DFT results

RhTeS2 (space group R-3m), (11-20) facet, 10.6 Å thick layer by r2SCAN+SOC -> electron work function 4.69 eV
LaMn3Ge2 (space group P63/mmc), Cu substituting for Mn (7-fold site), 4.17% Cu by r²SCAN (remark: doubtful: the cells may be in different spin or electronic states, so their differences needn't come from the stated change) -> DOS within ~0.4 eV of E_F 0.721 states/eV per atom, spin polarization near E_F -25.48 %, total spin moment m_s of the cell 70.1 μB
zirconium platinum silicide ZrPt2Si2 (space group P4/nmm) by PET-OMat-S (machine-learned potential) -> elastic stiffness c44 54.87 GPa, ν_VRH 0.381, polycrystalline longitudinal sound velocity 4.674 km s⁻¹, polycrystalline shear wave velocity 2.051 km s⁻¹, Debye temperature derived from elastic moduli 271.7 K
intermetallic Ba5Mg4Ga (space group P4/mmm), (110) facet, 8.8 Å thick layer by PBEsol -> DOS within ~0.2 eV of E_F 1.099 states/eV per atom
Rb2AsOF5 (space group I4mm) by PBEsol (remark: doubtful) -> hole conductivity effective mass (directional harmonic mean) 4.065 m_e
hafnium zirconium titanium nitride HfZrTi2N4 (space group P4mm), (110) facet, 11.0 Å thick layer by PBEsol -> calculated E_g 0.00 eV
Nb (space group P63/mmc), V substituting for Nb (16-fold site), 1 in 36 by HSE06 -> DOS within ~0.4 eV of E_F 0.620 states/eV per atom
ordered In0.5Al0.5P (space group Aem2), Cd substituting for In (site 1 of 2), 1 of 8 replaced by optB88-vdW (remark: doubtful: it includes the strain energy of another functional's geometry) -> ΔE_sub 0.97 eV
nickel indium tin selenide Ni3InSnSe2 (space group R-3m), neutral antisite Sn on the Ni sublattice, 28 atoms per supercell by r2SCAN-L -> DOS within ~0.4 eV of E_F 0.498 states/eV per atom
barium titanium oxide Ba2Ti5O9 (space group P4/mmm), neutral missing Ti atom (6-fold site), 32-atom simulation cell, with respect to the elemental phases by MS-PBEl (remark: doubtful: it includes the strain energy of another functional's geometry) -> E_f 7.65 eV
intermetallic Au5Zn2Al2 (space group C2/m), (110) facet, 8.2 Å thick layer by rev-vdW-DF2 -> electron work function 4.90 eV
magnesium zirconium oxide Mg2ZrO4 (space group C2/m), (010) facet, 6.6 Å thick layer by PBEsol -> electron affinity 2.10 eV